Computed values

At the r2SCAN+rVV10 level, CaBeSiO₄ in I4̄, no. 82 shows a formation energy of -3.1 eV per atom.
According to r²SCAN, NaI₃O₈ in P4̄2₁m, no. 113 has a formation energy of -0.4 eV per atom.
At the r2SCAN+rVV10 level, hexagonal zinc thioindate in P3m1, no. 156 shows a formation energy of -0.8 eV per atom.
According to r2SCAN+rVV10, Ba₂VN₃ in Cc, no. 9 has a formation energy of -1.2 eV per atom.